We ran ωB97M-V/C-PCM//B3LYP-D4 on the reaction of H<sub>3</sub>O⁺(aq) with the B<sub>2</sub>O<sub>3</sub> model cluster B(OH)<sub>2</sub>-OB(OH)<sub>2</sub> that hydrolyzes the B–O bond (3 further explicit waters, etchant at 1 mol/L, associative path) (remark: this method missed its lab check; the change with temperature is unreliable; probably too high, as the hydronium must stay beside the bond) and found that its log10 of the Eyring rate constant per bond (s⁻¹) at 80 °C and 1 M etchant is -0.1 and its log10 of the Eyring rate constant per bond (s⁻¹) at 160 °C and 1 M etchant is 0.4. When the gas-phase dissociative electron attachment e⁻ + TeMe(NCO) → Te(NCO)⁻ + CH3 is calculated with PBE0-D3(BJ)//ωB97X-D3(BJ) (remark: not checked against measurements), the thermodynamic threshold energy at 0 K is -0.17 eV. We ran r2SCAN on an O atom (bonded to 1 Ga and 2 Zn; 2.69 Å from the defect) at an O vacancy holding one H (charge +1; as H on metal; the missing O was bonded to 2 In and 1 Zn; nearest metals In at 2.0 Å, Zn at 2.1 Å, In at 2.1 Å, Ga at 3.5 Å and In at 3.5 Å) in amorphous indium gallium zinc oxide with an atomic ratio of In:Ga:Zn = 4:2:3 (remark: not checked against measurements; a learned potential made the glass; without the cell's charged background, about 0.2 eV higher per unit of positive charge; with the core hole its sign may differ) and found that its initial-state O 1s core-level shift (CLS) from the mean O binding energy in the defect-free film is -0.14 eV and its initial-state O 1s core-level binding energy shift relative to the same atom in the defect-free structure is 0.37 eV. We ran HISS on interstitial H near the a-HfO<sub>2</sub>/a-InGaZn<sub>4</sub>O<sub>7</sub> interface (1.1 Å into the amorphous InGaZn4O7 from interface 1, bonded to 1 O at charge +1, bonded to 1 Hf + 1 Zn at charge -1) (remark: one site in one model; one charge is only metastable; the glass itself may hold the carrier; the same calculation in HSE06 missed its lab check) and found that its (+1/-1) charge transition level above the VBM of amorphous InGaZn<sub>4</sub>O<sub>7</sub> is 3.85 eV. We ran B2GP-PLYP-D3(BJ)//ωB97X-D3(BJ) on the reaction RuBr(CO)<sub>2</sub>(g) → Ru(CO)<sub>2</sub>(g) + Br(g) (remark: not checked against measurements) and found that its bond dissociation energy (BDE) at 0 K is 3.24 eV. When polar orthorhombic Hf<sub>0.5</sub>Zr<sub>0.5</sub>O<sub>2</sub> with both Sn substitution (6.25% of cation sites) and uncompensated O-site vacancies (3.12% of O sites) (stress-free, one quasi-random Hf15Zr15Sn2O62 cell, uniform polarization reversal with the polar and spacer layers swapping roles) is calculated with HSE06 on r2SCAN+rVV10 geometries, the calculated E<sub>gap</sub> (at the transition state) is 3.57 eV. When SiCH3* + H* → CH4* + Si* on the silicon-terminated (112) surface of tetragonal WSi2 is calculated with harmonic transition-state theory on r2SCAN+rVV10//rev-vdW-DF2 (remark: the same calculation in rev-vdW-DF2 missed its lab check on barriers), the 200 °C forward rate constant per site at unit coverages, log10(k/s⁻¹) is -12.7, the 300 °C forward rate constant per site at unit coverages, log10(k/s⁻¹) is -8.1, the 400 °C forward rate constant per site at unit coverages, log10(k/s⁻¹) is -4.9 and the log10 of the reverse reaction rate per site in s⁻¹ at unit coverages and 300 °C is -4.8. When the aqueous cleavage of the Si-N bond of Si(NH2)2(OH)-NH2 (a cluster model of silicon nitride) by F⁻ (3 further explicit waters, etchant at 1 mol/L, associative path) is calculated with PBE0-D3(BJ)/SMD//B3LYP-D4 (remark: this method missed its lab check), the Gibbs free energy of the reactant complex relative to the separated reactants at 25 °C is 12.2 kJ/mol, the G<sub>rel</sub> of the 1st TS (forming Si–F bond, 25 °C, zero at separated reactants) is 60.8 kJ/mol, the G(first intermediate, adduct) − G(separated reactants) at 25 °C is 42.4 kJ/mol, the relative free energy of the second transition structure (H transfer) at 25 °C, with the sum of the isolated reactants set to zero is 44.3 kJ/mol, the Gibbs free energy change from the separated reactants to the second intermediate, an adduct, at 25 °C is 32.9 kJ/mol and the free energy of the third transition state (Si-N bond breaking with hydrogen transfer) with respect to the isolated reactants at 25 °C is 37.5 kJ/mol. We ran r2SCAN on the Al atom adsorbed on Al-terminated D022-Al<sub>3</sub>Hf(001) (top atoms shifted to the lowest form found in the cut's own cell) (remark: not checked against measurements) and found that its effective formation energy E<sub>f</sub>,eff at T = 300 °C, referenced to the stoichiometric bulk is 0.32 eV. We ran optB88-vdW//rev-vdW-DF2 on NH3 adsorbed on Si-terminated PtSi(011) (axes b < a < c) (remark: the same calculation in rev-vdW-DF2 missed its lab check on binding energies) and found that its adsorption Gibbs free energy ΔG<sub>ads</sub>(T, p) at T = 200 °C and p = 10 Pa, harmonic approximation is 0.03 eV, its adsorption Gibbs free energy ΔG<sub>ads</sub>(T, p) at T = 300 °C and p = 10 Pa, harmonic approximation is 0.25 eV and its adsorption Gibbs free energy ΔG<sub>ads</sub>(T, p) at T = 400 °C and p = 10 Pa, harmonic approximation is 0.48 eV. When the reaction N-H* + Ru(cymene)(chd) → N-Ru(cymene)(chd·H)* (Ru(cymene)(chd) = (1,3-cyclohexadiene)(p-cymene)ruthenium) on amorphous Si<sub>3</sub>N<sub>4</sub> film surface with NH<sub>2</sub> and NH site densities of 4.3 and 4.3 nm⁻², respectively (1.16 nm² cell, gas at 10 Pa) is calculated with transition-state theory on optB88-vdW//r2SCAN+rVV10 (remark: r2SCAN+rVV10 missed its lab check on sticking probabilities; a lower path may exist; crowded by its periodic images; its edge-sharing tetrahedra may be unusually reactive; one patch of a glass that a learned potential made; the slab has a lower form), the activation energy for reaction out of the adsorbed state from the Arrhenius equation at 250 °C is 1.39 eV, the log k (base 10, k in s⁻¹) for the surface reaction from the adsorbed state at 250 °C is 0.3, the log10 of the back-reaction rate constant in s⁻¹ at 250 °C is 7.0 and the log10 of the one-way (forward) rate per site in s⁻¹ at 250 °C, with no reverse reaction is -3.4. When the reaction Ru(Me-amd)2(CO)2(g) + 1/2 SiH(CH3)3(g) → Ru(s) + 1/2 Si(CH3)3(N(C(CH3)(NCH3))(CH3))(g) + 2 CH3NHCHCH2(g) + 2 CO(g) + 1/2 N2(g) (Me-amd: N,N'-dimethylacetamidinate) is calculated with ωB97M-V with measured sublimation enthalpies (remark: this method missed its lab check), the 298 K reaction enthalpy is 0.96 eV. We ran ωB97M-V/SMD//B3LYP-D4 with 12 explicit outer waters on the [Zn(CH<sub>4</sub>N<sub>2</sub>S)(H<sub>2</sub>O)<sub>5</sub>]²⁺ complex in water (octahedral, singlet, ligand bound by 1 S; ligand, in any protonation state: thiourea) and found that its total IAO charge on the outer water molecules is 0.48 e. When an isolated Se⁰–Bi⁰ atom pair (lowest electronic state found, the interaction energy over the bare nuclei's repulsion) is calculated with scalar-relativistic r2SCAN (remark: not checked against measurements), the Coulomb screening factor for atoms 0.8 Å apart is 0.0127, the Coulomb screening factor for atoms 0.9 Å apart is 0.00882 and the Coulomb screening factor for atoms 1 Å apart is 0.00614. When the reaction Si-H + HF → Si-F + H2 of one molecule with one Si-H bond in hydrogenated amorphous silicon carbonitride (SiCN:H) with 39% H (modelled as Si36N22C28H54) (at one 1.49 Å bond picked as typical, with the attacked Si bonded to 1 H and 3 C, and the leaving H to 1 Si) is calculated with r2SCAN+rVV10 (remark: barely checked against measurements; the glass is a bond-switching model; probably about 0.2 eV too low, to judge by coupled cluster on molecules), the TS energy (relative to the isolated molecule and bare glass) is 1.15 eV and the E<sub>TS</sub> − E(lowest state of the molecule beside the bond) is 1.58 eV. When gaseous Rh(PMe3) (name: (trimethylphosphine)rhodium) is calculated with ωB97X-D3(BJ), the Hirshfeld charge of the rhodium atom is -0.11 e, the Hirshfeld charge on the trimethylphosphine ligand is 0.11 e, the Hirshfeld spin on Rh is 1.01 and the sum of Hirshfeld atomic spin populations over the PMe3 ligand is -0.01. When interstitial N (N<sub>i</sub>) in ZnO (charge +1, spin 1, about Cs symmetry, nucleus: Zn with 4 O at 1.91 to 2.11 Å, 2.81 Å from the atom with the most spin) is calculated with r2SCAN on HSE06 geometries, the ⁶⁷Zn quadrupolar coupling constant C<sub>Q</sub> is 44.1 MHz and the Voronoi atomic spin population ρ is 0.014 electrons. When the reaction Al(CH3)3(g) + H* → Al(CH3)2* + CH4(g) (exchange with a surface group; the molecule's C atom bonds to the surface group's H atom, and the rest of the molecule stays on the surface) at a surface N adatom on H-covered GaN(0001)-(2×2) surface with N adatoms (1.05 nm² cell) is calculated with HSE06-D3(BJ)//r2SCAN+rVV10 (remark: not checked against measurements), the binding energy before reaction (negative if bound) is -1.20 eV, the reaction energy ΔE, separated reactants → separated products is -1.37 eV, the reaction energy to the adsorbed product state, referenced to the separated reactants, before desorption is -1.66 eV and the energy cost of desorbing the gaseous product from the surface is 0.29 eV. We ran rev-vdW-DF2 on an OH adsorbate layer on Si-terminated IrSi(011), indexed with b < a < c (1.57 nm² cell) (remark: not checked against measurements; the surface itself rearranges) and found that its ΔE<sub>f</sub> per adsorbate at 10.2 nm^-2 vs. H<sub>2</sub>O(g) and H<sub>2</sub>(g), mean is -0.72 eV. When V<sub>2</sub>CAs (No. 194) (r2SCAN structure) is calculated with LAK, the ρλ along the a axis at constant λ is 14.2 ×10⁻¹⁶ Ω m², the resistivity–mean free path product for transport along c, constant-λ approximation is 8.70 ×10⁻¹⁶ Ω m² and the resistivity × mean free path (constant MFP, based on direction-averaged conductivity) is 11.7 ×10⁻¹⁶ Ω m². When the gas-phase dissociative ionization e⁻ + Ge(OH)(dmamp) → Ge(OH) + dmamp⁺ (rearranged) + 2 e⁻ (dmamp: 1-dimethylamino-2-methyl-2-propoxo) is calculated with ωB97M-V//ωB97X-D3(BJ) (remark: not checked against measurements), the thermodynamic threshold energy at 0 K is 9.14 eV. When the gas-phase reaction AsMe2(OMe) → AsMe2 + OMe is calculated with a collision-limit estimate on r2SCAN-D4//PBE0-D3(BJ) (remark: not checked against measurements), the log10 of the upper limit to the high-pressure-limit rate constant (s⁻¹) at 200 °C is -12.1, the log10 of the upper limit to the high-pressure-limit rate constant (s⁻¹) at 300 °C is -6.7 and the log10 of the upper limit to the high-pressure-limit rate constant (s⁻¹) at 400 °C is -3.0. We ran DD-PBE0 on oxygen interstitial (O_i) in amorphous In-Zn oxide with In:Zn = 1:1 (at a site where it rests at charge 0 as a peroxide ion, with O bonded to Zn at 2.04 Å, In at 2.19 Å, In at 2.21 Å, and O bonded to Zn at 2.16 Å, In at 2.23 Å) (remark: a learned potential made the glass; not checked against measurements, and a related check on crystals missed; one site in one model) and found that its (0/2-) transition level below the conduction band is 0.88 eV and its (0/2-) transition level above the valence band is 1.73 eV. When an O atom (bonded to 1 In, 1 Ga and 1 Zn; to 1 In, 1 Ga and 2 Zn without the defect; 3.69 Å from the defect) at interstitial H (charge -1; as a hydroxyl; nearest metals In at 2.5 Å, In at 2.6 Å, Zn at 2.6 Å, Zn at 2.8 Å and In at 2.9 Å) in amorphous indium gallium zinc oxide with an atomic ratio of In:Ga:Zn = 1:1:2 is calculated with LAK on r2SCAN geometries (remark: such values missed their lab check; a learned potential made the glass; metals trap two of the electrons, and in HSE06 such forms are almost never as stable as charge +1), the nuclear quadrupole coupling constant C_Q of ¹⁷O is 4.23 MHz. When a Ga atom (bonded to 4 O; 3.26 Å from the defect) at interstitial H (charge +1; as a hydroxyl; nearest metals In at 2.6 Å, In at 2.7 Å, In at 2.7 Å, In at 3.0 Å and Ga at 3.0 Å) in amorphous In-Ga-O with In:Ga = 1:1 is calculated with HSE06 on r2SCAN geometries (remark: such values missed their lab check; a learned potential made the glass; includes a lasting rearrangement of the glass), the ⁷¹Ga QCC (C_Q) is 12.5 MHz. We ran PBEsol on rescaled r2SCAN cells on a-Ta<sub>50</sub>C<sub>25</sub>N<sub>25</sub> (without spin) (remark: not checked against measurements; a learned potential made the glass) and found that its volumetric mass density is 13.45 g/cm³. We ran ωB97M-V//ωB97X-D3(BJ) on the gas-phase dissociation C2F5CN⁻ (much stretched) → CF2CF2CN + F⁻ (parent molecule: pentafluoropropionitrile) (remark: not checked against measurements) and found that its ΔE<sub>diss</sub>(0 K) is 2.44 eV. When the band of the bend of OH bonded to Si (4 modes per cell) at the reacting site after the step O-H* + SiMe3Cl → O-SiMe2Cl* + CH4 on α-cristobalite SiO2(101) with 4.9 single silanols per nm² (1.6 nm² cell) is calculated with rev-vdW-DF2 (remark: not checked against measurements; the product may have lower forms), the IR intensity per cell with the field normal to the surface is 200 km/mol. When the gas-phase dissociation InOCl → InCl + O is calculated with CCSD(T)//ωB97X-D3(BJ) (remark: not checked against measurements), the bond dissociation energy (BDE) at 0 K is 2.23 eV. When interstitial Ir (Ir<sub>i</sub>) in sapphire (Al<sub>2</sub>O<sub>3</sub>) (net spin 0 μB at charge +1 and 1 μB at charge 0) is calculated with HSE06 (remark: one charge is never the lowest (negative U)), the configuration-coordinate difference ΔQ between the q = +1 and q = 0 equilibrium geometries is 4.79 amu^½ Å and the maximum displacement of any atom between the q = +1 and q = 0 geometries is 0.30 Å. When LuAlB<sub>4</sub> (No. 65) (r2SCAN structure, axes c < a < b) is calculated with r2SCAN + Boltzmann transport with a constant mean free path (remark: not checked against measurements), the orbital MR (B ⊥ I, Bλ = 100 T nm, three-axis average) is 3.5 %, the orbital MR (B ⊥ I, Bλ = 1000 T nm, three-axis average) is 61 %, the longitudinal orbital MR (three-axis average, field × mean free path = 100 T nm) is 1.9 % and the longitudinal orbital MR (three-axis average, field × mean free path = 1000 T nm) is 25 %. We ran LAK with a full core hole on r2SCAN geometries on a hydroxyl's O at interstitial H (charge +1) in amorphous In-Ga-Zn oxide (In:Ga:Zn = 1:3:6) (remark: such values missed their lab check; a learned potential made the glass; some sites aren't minima in HSE06; some sites include a lasting rearrangement of the glass) and found that its average oxygen K-edge X-ray absorption threshold of 15 sites, taken where the cross section reaches 0.25 Mb with 1 eV broadening and calibration against the measured peak of ZnO is 533.53 eV, its photon energy at which the O K-edge absorption cross-section rises to 0.25 Mb (lowest of 15 sites, 1 eV broadening, calibrated on the experimental ZnO peak) is 532.77 eV, its 15-site maximum of the O K-shell photoabsorption threshold E<sub>th</sub> (0.25 Mb crossing, 1 eV smearing, calibrated to the experimental ZnO peak position) is 534.18 eV, its variability (1 SD) of the O K-edge absorption threshold across 15 sites is 0.39 eV, its O K-edge XANES onset at 0.25 Mb (mean of the 3 sites with 1 Ga and 1 Zn nearest neighbours, broadened by 1 eV, energy scale aligned to the measured ZnO peak) is 533.51 eV and its O K-edge XANES onset at 0.25 Mb (mean of the 3 sites with 1 In and 2 Zn nearest neighbours, broadened by 1 eV, energy scale aligned to the measured ZnO peak) is 533.36 eV.